Computed values

When ZrRuAl intermetallic (Cmcm) is calculated with r²SCAN, the mean Bader effective charge QB of Zr is 1.52 e, the mean Bader effective charge QB of Ru is -2.81 e and the mean Bader effective charge QB of Al is 1.29 e.
We ran r²SCAN on YRuIn intermetallic (P2_1/m) and found that its mean Bader effective charge QB of Y is 1.60 e, its mean Bader effective charge QB of Ru is -1.52 e and its mean Bader effective charge QB of In is -0.09 e.
When La6NiRuIn2 intermetallic (R-3) is calculated with r²SCAN, the mean Bader effective charge QB of La is 1.13 e, the mean Bader effective charge QB of Ni is -1.38 e, the mean Bader effective charge QB of Ru is -1.60 e and the mean Bader effective charge QB of In is -1.88 e.
We ran r²SCAN+U+rVV10 on Mn(HSO4)2·H2O (P21/c) and found that its mean Bader effective charge QB of Mn is 1.66 e, its mean Bader effective charge QB of H is 0.65 e, its mean Bader effective charge QB of S is 4.07 e and its mean Bader effective charge QB of O is -1.38 e.
We ran r²SCAN+rVV10 on TlY2CuTe4 (thallium yttrium copper telluride) (Cmcm) and found that its mean Bader effective charge QB of Tl is 0.53 e, its mean Bader effective charge QB of Y is 1.85 e, its mean Bader effective charge QB of Cu is 0.17 e and its mean Bader effective charge QB of Te is -1.10 e.
We ran r²SCAN+U on ZnNi2AsO6 (P1) and found that its mean Bader effective charge QB of Zn is 1.40 e, its mean Bader effective charge QB of Ni is 1.41 e, its mean Bader effective charge QB of As is 2.82 e and its mean Bader effective charge QB of O is -1.18 e.
When YCo2SiB (I4mm) is calculated with r²SCAN, the mean Bader effective charge QB of Y is 1.71 e, the mean Bader effective charge QB of Co is -0.45 e, the mean Bader effective charge QB of Si is -0.13 e and the mean Bader effective charge QB of B is -0.68 e.
We ran r²SCAN on Ti4InGa5 intermetallic (P4/m) and found that its mean Bader effective charge QB of Ti is 1.05 e, its mean Bader effective charge QB of In is -0.70 e and its mean Bader effective charge QB of Ga is -0.70 e.
We ran r²SCAN on Sc6RhGa5 (Cmmm) and found that its mean Bader effective charge QB of Sc is 1.44 e, its mean Bader effective charge QB of Rh is -1.91 e and its mean Bader effective charge QB of Ga is -1.34 e.
We ran r²SCAN on Fe7ZnAl4 intermetallic (P-3m1) and found that its mean Bader effective charge QB of Fe is -0.67 e, its mean Bader effective charge QB of Zn is -0.15 e and its mean Bader effective charge QB of Al is 1.21 e.
When Hf2CoRhBi2 intermetallic (Pm) is calculated with r²SCAN, the mean Bader effective charge QB of Hf is 1.58 e, the mean Bader effective charge QB of Co is -0.97 e, the mean Bader effective charge QB of Rh is -1.38 e and the mean Bader effective charge QB of Bi is -0.40 e.
We ran r²SCAN on CeZnPN (R-3m) and found that its mean Bader effective charge QB of Ce is 1.98 e, its mean Bader effective charge QB of Zn is 0.65 e, its mean Bader effective charge QB of P is -1.16 e and its mean Bader effective charge QB of N is -1.47 e.
We ran r²SCAN on Ba3RuN3 (barium ruthenium nitride) (Cmcm) and found that its mean Bader effective charge QB of Ba is 1.28 e, its mean Bader effective charge QB of Ru is 0.57 e and its mean Bader effective charge QB of N is -1.47 e.
We ran r²SCAN on Sr15Pd5O24 (strontium palladium oxide) (R32) and found that its mean Bader effective charge QB of Sr is 1.58 e, its mean Bader effective charge QB of Pd is 1.23 e and its mean Bader effective charge QB of O is -1.24 e.
We ran r²SCAN+rVV10 on C16H15F6N2P (P-1) and found that its mean Bader effective charge QB of C is 0.14 e, its mean Bader effective charge QB of H is 0.10 e, its mean Bader effective charge QB of P is 3.99 e, its mean Bader effective charge QB of N is -1.34 e and its mean Bader effective charge QB of F is -0.83 e.
We ran r²SCAN on MgRh6P4 (magnesium rhodium phosphide) (P-6m2) and found that its mean Bader effective charge QB of Mg is 1.67 e, its mean Bader effective charge QB of Rh is -0.15 e and its mean Bader effective charge QB of P is -0.19 e.
When CsFeScS3 (cesium iron scandium sulfide) (Cmcm) is calculated with r²SCAN, the mean Bader effective charge QB of Cs is 0.83 e, the mean Bader effective charge QB of Fe is 0.99 e, the mean Bader effective charge QB of Sc is 1.85 e and the mean Bader effective charge QB of S is -1.22 e.
We ran r²SCAN on Au4Ga2Sn intermetallic (R-3m) and found that its mean Bader effective charge QB of Au is -0.57 e, its mean Bader effective charge QB of Ga is 0.73 e and its mean Bader effective charge QB of Sn is 0.82 e.
When C28H30MnN6O8S2 (P-1) is calculated with r²SCAN+rVV10, the mean Bader effective charge QB of N is -1.36 e, the mean Bader effective charge QB of H is 0.14 e, the mean Bader effective charge QB of Mn is 1.58 e, the mean Bader effective charge QB of C is 0.42 e, the mean Bader effective charge QB of O is -1.20 e and the mean Bader effective charge QB of S is 0.14 e.
When Nb2ZnAl3 intermetallic (P6_3/mmc) is calculated with r²SCAN, the mean Bader effective charge QB of Nb is 0.41 e and the mean Bader effective charge QB of Zn is -1.52 e.
When LaPt3Al2 intermetallic (P6/mmm) is calculated with r²SCAN, the mean Bader effective charge QB of La is 1.67 e, the mean Bader effective charge QB of Pt is -1.87 e and the mean Bader effective charge QB of Al is 1.97 e.
When Pt8Ga2As (platinum gallium arsenide) (P4/mmm) is calculated with r²SCAN, the mean Bader effective charge QB of Pt is -0.31 e, the mean Bader effective charge QB of Ga is 1.02 e and the mean Bader effective charge QB of As is 0.40 e.
We ran r²SCAN on Pt6Zn3Ga intermetallic (P2_1/m) and found that its mean Bader effective charge QB of Pt is -0.50 e, its mean Bader effective charge QB of Zn is 0.68 e and its mean Bader effective charge QB of Ga is 0.95 e.
We ran r²SCAN+rVV10 on C10H6Cd2O10 (C2/c) and found that its mean Bader effective charge QB of Cd is 1.45 e, its mean Bader effective charge QB of H is 0.47 e, its mean Bader effective charge QB of C is 0.68 e and its mean Bader effective charge QB of O is -1.25 e.
We ran r²SCAN+U on TlMgUCl6 (thallium magnesium uranium chloride) (P-31c) and found that its mean Bader effective charge QB of Tl is 0.81 e, its mean Bader effective charge QB of Mg is 1.74 e, its mean Bader effective charge QB of U is 2.14 e and its mean Bader effective charge QB of Cl is -0.78 e.
We ran r²SCAN on Mg3FePt12 intermetallic (P4/mmm) and found that its mean Bader effective charge QB of Mg is 1.66 e, its mean Bader effective charge QB of Fe is 1.06 e and its mean Bader effective charge QB of Pt is -0.50 e.
When Y8Sn5Ge (yttrium tin germanide) (I-4) is calculated with r²SCAN, the mean Bader effective charge QB of Y is 1.57 e, the mean Bader effective charge QB of Sn is -2.08 e and the mean Bader effective charge QB of Ge is -2.17 e.
We ran r²SCAN on SrAu2Al2 intermetallic (P4/nmm) and found that its mean Bader effective charge QB of Sr is 1.41 e, its mean Bader effective charge QB of Au is -2.25 e and its mean Bader effective charge QB of Al is 1.54 e.
We ran r²SCAN on TaMo3 intermetallic (Imma) and found that its mean Bader effective charge QB of Ta is 0.61 e and its mean Bader effective charge QB of Mo is -0.20 e.
When KHfSe2F (P2_1/m) is calculated with r²SCAN+rVV10, the mean Bader effective charge QB of K is 0.85 e, the mean Bader effective charge QB of Hf is 2.28 e, the mean Bader effective charge QB of Se is -1.18 e and the mean Bader effective charge QB of F is -0.78 e.
When CrFeIr6 (P4/mmm) is calculated with r²SCAN, the mean Bader effective charge QB of Cr is 1.16 e, the mean Bader effective charge QB of Fe is 0.90 e and the mean Bader effective charge QB of Ir is -0.34 e.
We ran r²SCAN on SmRuAsO (P4/nmm) and found that its mean Bader effective charge QB of Sm is 2.07 e, its mean Bader effective charge QB of Ru is -0.23 e, its mean Bader effective charge QB of As is -0.45 e and its mean Bader effective charge QB of O is -1.39 e.